Calculated properties

Calculations on monoclinic MgV2Cl6 (C2/m, monoclinic) with HSE06+D3(BJ) (remark: not the ground state; doubtful) yield a hole mass (harmonic mean over directions) of 5.472 m_e.
With TASK, we obtain for the monoclinic WAs2(010) surface (C2/m, monoclinic) (9.9-Å-thick slab) a density of states within about 0.2 eV of the Fermi level of 0.334 states/eV per atom.
With r2SCAN, we obtain for orthorhombic Rb2TlAs (Amm2, orthorhombic) a volume of 40.0 Å³/atom.
Calculations on the orthorhombic TaIr2(010) surface (Cmmm, orthorhombic) (18.0-Å-thick slab) with BLYP (remark: doubtful: it includes the strain energy of another functional's geometry) yield a surface energy of 2.66 J/m2.
With SevenNet-l3i5 (machine-learned potential), we obtain for monoclinic Sc2FeC2 (C2/m, monoclinic) a bulk modulus of 98 GPa.
With PBEsol, we obtain for Li incorporated on the Ga sublattice in monoclinic Ca6MgGa (C2/m, monoclinic) (substituted fraction x = 1/4) (remark: doubtful) a substitution energy of 0.98 eV.
With WC, we obtain for Cl incorporated on the B sublattice in AlB2-type VB2 (P6/mmm, hexagonal) (substituted fraction x = 1/16) (remark: doubtful: it includes the strain energy of another functional's geometry) a substitution energy of 8.48 eV.
With r2SCAN, we obtain for Mg4La2AuAg (Amm2) a lattice constant a of 8.189 Å, a lattice constant b of 4.623 Å, a lattice constant c of 10.56 Å, a density of 5.646 g/cm³, a mean distance to the nearest neighbour of 2.865 Å and a shortest distance between two atoms of 2.789 Å.
With r2SCAN+SOC, we obtain for the tetragonal TiFe2In(110) surface (P4/mmm, tetragonal) (6.4-Å-thick slab) (remark: doubtful) a density of states within about 0.2 eV of the Fermi level of 0.817 states/eV per atom, a largest spin moment on one atom of 2.593 μB and a largest orbital moment on one atom, in size of 0.060 μB.
With PBEsol, we obtain for orthorhombic Ba2Pt3CuGe4 (C222, orthorhombic) a density of states within about 0.4 eV of the Fermi level of 0.508 states/eV per atom.
Calculations on the rhombohedral Sr2PdZn(11-20) surface (R3m, rhombohedral) (4.4-Å-thick slab) with PBEsol yield a surface energy of 0.62 J/m2.
With PBEsol, we obtain for the orthorhombic Cd2OSe(100) surface (Cmc21, orthorhombic) (9.3-Å-thick slab) an ionization energy of 5.52 eV.
With r2SCAN, we obtain for the tetragonal WRh3Al2(101) surface (P4/mmm, tetragonal) (11.0-Å-thick slab) a work function of 3.98 eV.
Calculations on tetragonal CaPtGa5 (P4/mmm, tetragonal) with LDA yield a density of states within about 0.4 eV of the Fermi level of 0.302 states/eV per atom.
Calculations on Al substituting for Zn in BeZn3S4 (P-43m) (1 in 12) with r2SCAN yield a lattice constant a of 5.258 Å, a mean distance from the doped site to its 4 nearest neighbours of 2.279 Å and a change in volume per atom of -0.066 %.
With GLLB-SC, we obtain for hexagonal WSTe (P63mc, hexagonal) a calculated smallest direct gap of 1.776 eV.